formula & symmetry & system & method & remark & result \\
\hline
quartz (SiO2) & P3_221 & complex of a native O interstitial and a substitutional C impurity at the Si site (O_i–C_Si), charge +1, spin 1/2, about C1 symmetry, nucleus: Si with 4 O at 1.60 to 1.61 Å, 3.51 Å from the atom with the most spin & DD-PBE0 on HSE06 geometries & - & atomic spin population (Voronoi partitioning) 0.000 electrons \\
monoclinic P21/c Hf0.5Zr0.5O2 co-doped with Lu (12.5%) and Nb (12.5%) on the cation sublattice & - & stress-free, Hf12Zr12Lu4Nb4O64 SQS supercell, one configuration & r2SCAN & not checked against measurements & minimum pseudocubic lattice parameter 5.134 Å; intermediate pseudocubic lattice constant 5.207 Å; long-axis lattice parameter of the pseudocubic cell 5.317 Å \\
clean GaP(001)-(2×4) with surface heterodimers & - & reaction Ga(CH3)3(g) → Ga(CH3)2* + CH3* (dissociative adsorption; Ga(CH3)2 goes to the P atom and CH3 to the Ga atom) at the two atoms of one dimer (bare Ga and bare P), lateral cell area of 2.36 nm² & r2SCAN+rVV10 & this method missed its lab check on barriers; no saddle was found; the barrier from the intact adsorbed state is unknown & forward barrier from the beginning of the reaction path 0.00 eV \\
bulk InAs (F-43m) in which Al substitutes for 6.25% of the In (N_Al = 1.1×10²¹ cm⁻³) & - & neutral impurity centers of point symmetry -43m, periodically repeated, lattice vectors from the r2SCAN+rVV10 pristine crystal & r2SCAN & not checked against measurements & mean bond distance between the aluminum atom and its first neighbours 2.486 Å; magnitude of the Al off-centring from the lattice site 0.00 Å; average first-shell distance around the replaced atom in the undoped lattice 2.634 Å \\
hexagonal ZnO & P6_3mc & 1/3[-12-10](10-10) slip, slip plane between atomic planes 1.87 Å apart, n = 10×10²⁰ cm⁻³ & PBEsol on r2SCAN geometries & not checked against measurements & unstable stacking-fault energy, relaxed only along the normal 1065 mJ/m² \\
SiCl4 on the chlorinated monoclinic HfO2 (-111) surface (Cl: 2.3 terminal, 6.9 bridging per nm²) & - & molecular adsorption, coverage 0.76 nm⁻² & HSE06-D3//r2SCAN+rVV10 & not checked against measurements & binding energy to the surface (negative if bound) -0.52 eV \\
the reaction cyclo[CCCH2CH2CCHCH2CH]* + O* → cyclo[CCCH2CHCCHCH2CH]* + OH* on Ir(111) & - & - & r2SCAN+rVV10//rev-vdW-DF2 & not checked against measurements & ΔE_rxn (species adsorbed separately) 0.32 eV \\
MnP-type NiSi (111) twin boundary with Si in place of Ni & - & solute coverage 0.88 atoms/nm² & r2SCAN & - & shortest silicon-nickel distance 2.27 Å; nearest-neighbor Si-Si distance (shortest) 2.50 Å; change in grain boundary normal expansion with respect to the clean boundary 0.05 Å \\